Simulation summary

Q: What does r2SCAN+rVV10 give for Cu on Pb's site in galena (PbS) in Fm-3m?
A: The copper Bader net charge at a total defect charge of -1 is 0.47 e.

Q: What does r2SCAN+rVV10 give for a top Cu atom (originally bonded to 3 Br) carrying 2 PMe3 on CuBr(110) surface (surface unit cell of 1.78 nm²) (remark: a state may be metastable; the whole slab distorted, so it may not be the real surface)?
A: The q$_{Bader}$(Cu) is 0.35 e, the sum of the Bader charges of the ligands is 0.41 e, the outward displacement of the Cu atom is 2.52 angstrom, the shortest surface bond of the Cu atom is 2.60 angstrom and the remaining surface coordination of the Cu atom, ligands excluded is 2.